DFT results

orthorhombic CaCdCu₄O₆ in Pmm2, +3% biaxial (100) strain at constant perpendicular cell length by r2SCAN meta-GGA (remark: doubtful: two programs disagree under PBEsol) -> distance from copper to the closest atom in its first coordination shell 1.875 angstrom
monoclinic RbTlCuAuI₄ in C2 by HSE06 hybrid DFT -> distance from copper to the closest atom in its first coordination shell 2.462 angstrom, distance from copper to the furthest atom in its first coordination sphere 2.832 angstrom
orthorhombic MgCuO₂ in Cmme, +1.5% [010] uniaxial strain by r2SCAN meta-GGA (remark: doubtful: two programs disagree under PBEsol) -> distance from copper to the closest atom in its first coordination shell 1.947 angstrom